DFT results

Crystal & Space group & Theory & Cell volume per atom [Å³ per atom] \\
\hline
orthorhombic GaOF & Pmn2$_{1}$ & r2SCAN+D4 & 10.4 \\
monoclinic (HF)$_{3}$(NF$_{3}$) & P2$_{1}$ & r2SCAN+D4 & 11.1 \\
tetragonal Ba$_{2}$ZrSe$_{4}$ & I4/mmm & r2SCAN+rVV10 & 31.2 \\
rhombohedral ScBH & R$\bar{3}$m & r2SCAN & 9.4 \\
rhombohedral YNi$_{2}$ScO$_{6}$ & R3 & r2SCAN+U & 10.5 \\
TbSc4S5 & C2/m & r2SCAN & 18.4 \\
tetragonal LiMnBi & P4/nmm & r2SCAN+rVV10 & 23.8 \\
MgPt & P4/mmm & PBEsol & 15.3 \\